DFT results

- tetragonal Ni6SiSe2 (I4mm, no. 107): r2SCAN Vzz at the Si nucleus -1.01 ×10²¹ V/m², electric field gradient asymmetry η at the silicon nucleus 0.01